First-principles data

Compound; Case; Theory; Remark; Bader effective charge of argon [e]; Largest single-atom displacement of the glass network [Å]; Glass deformation energy E_def [eV]
amorphous SiO2 of low density; one Ar atom, at one cell's lowest site, centred 3.52 Å from the nearest atom of the undisturbed glass, closest contact Ar to O 3.52 Å, at rest; r2SCAN+rVV10; the glass is a bond-switching model; 0.00; 0.01; 0.00
organosilicate glass (SiCOH) in porous form (methyl:Si = 2:3, cell formula Si27C18O45H54); one Ar atom, at one cell's bottleneck, centred 2.81 Å from the nearest atom of the undisturbed glass, closest contact Ar to H 2.88 Å, at the transition state; r2SCAN+rVV10; "the glass is a bond-switching model; the top is approximate, as no saddle converged"; -0.01; 0.14; 0.00